Q: What does r2SCAN meta-GGA give for Ca6N3I2Cl (No. 164)?
A: The me* (DOS) is 1.5 mₑ, the conduction-band effective DOS at room temperature is 4.5e+19 cm⁻³, the gap to the next-higher conduction band is 0.07 eV, the mh* is 3.7 mₑ, the hole DOS mass mdh is 4.3 mₑ and the valence-band effective DOS at room temperature is 2.3e+20 cm⁻³.

Q: What does r2SCAN+rVV10 give for C16H10N4O5 (No. 15)?
A: The me* (DOS) is 4.2 mₑ, the conduction-band effective DOS at room temperature is 2.1e+20 cm⁻³, the gap to the next-higher conduction band is 0.01 eV, the mh* is 3.5 mₑ, the hole DOS mass mdh is 3.5 mₑ and the valence-band effective DOS at room temperature is 1.7e+20 cm⁻³.

Q: What does r2SCAN+U give for TlFeF6 (P-31c)?
A: The me* (DOS) is 0.75 mₑ, the conduction-band effective DOS at room temperature is 1.6e+19 cm⁻³, the E(next same-spin CB) − E(lowest CB) is 0.31 eV, the mh* is 3.6 mₑ, the hole DOS mass mdh is 6.5 mₑ and the valence-band effective DOS at room temperature is 4.1e+20 cm⁻³.

Task: estimate the r2SCAN meta-GGA result for Na4Pd3O8 (R-3m).
Answer: me* (DOS) 4.8 mₑ, conduction-band effective DOS at room temperature 2.6e+20 cm⁻³, gap to the next-higher conduction band 0.05 eV, mh* 5.1 mₑ, hole DOS mass mdh 10 mₑ and valence-band effective DOS at room temperature 8e+20 cm⁻³